Simulation summary

With HSEsol, we obtain for a sheet of PtSnMoSe6 [R3] (1 layer) (remark: doubtful) an electron affinity χ of 4.86 eV.

With PBEsol, we obtain for the (010) surface plane of InAlGa2S6 [Cm] (3.7 Å thick) an electron affinity χ of 4.26 eV.